When CsNdTe2 (P63/mmc) is calculated with vdW-DF-cx, the formation energy is -1.43 eV atom⁻¹.

We ran r2SCAN+rVV10 on RbPt₃In₅Ga (Pmmn) and found that its formation energy is -0.47 eV atom⁻¹.

When ordered Hg₀.₂Cd₀.₈S (R3m) is calculated with HSE06+D3, the formation energy is -0.64 eV atom⁻¹.

We ran DFT (r2SCAN) on ScIrTe (F4̄3m) and found that its formation energy is -1.02 eV atom⁻¹.

We ran r2SCAN+U on AlWO4 (P21/c) and found that its formation energy is -2.62 eV atom⁻¹.

When ordered Rb₀.₅Li₀.₅O (Pnma) is calculated with DFT (r2SCAN), the formation energy is -1.36 eV atom⁻¹.

We ran r2SCANh on Cu₁₅RhB₁₆Se₁₆S₁₆ (P1) and found that its formation energy is -0.33 eV atom⁻¹.

We ran hybrid DFT (HSE06) on MoO₃ (Cmcm) and found that its formation energy is -1.88 eV atom⁻¹. In the lab, MoO3 (orthorhombic MoO3 type, Pnma) shows a formation enthalpy of -180.3 kcal/mol (298 K).

We ran r2SCAN+rVV10 on Ca₂MnIn₂As₂Te₂ (P6₃/mmc) and found that its formation energy is -0.95 eV atom⁻¹.

When MnN (P4/mmm) is calculated with DFT (r2SCAN), the formation energy is -0.49 eV atom⁻¹.

We ran DFT (r2SCAN) on β-Ga2O3 (C2/m) and found that its formation energy is -2.09 eV atom⁻¹. As measured, Ga2O3 (C2/m) has a formation enthalpy of -1083.3 kJ/mol (298 K).

When Ca₃CO (Pnma) is calculated with r2SCAN+rVV10, the formation energy is -1.16 eV atom⁻¹.

When Cs₅Ge₃ (C2) is calculated with DFT (r2SCAN), the formation energy is -0.22 eV atom⁻¹.

We ran DFT (r2SCAN) on H-type La₂Si₂O₇ and found that its formation energy is -3.49 eV atom⁻¹.

We ran DFT (r2SCAN) on antifluorite Rh₂As and found that its formation energy is -0.53 eV atom⁻¹.

When ThSi (Pnma) is calculated with r2SCAN+rVV10, the formation energy is -0.73 eV atom⁻¹. Experiment gives it a formation enthalpy of -128 kJ/mol (orthorhombic, 298 K).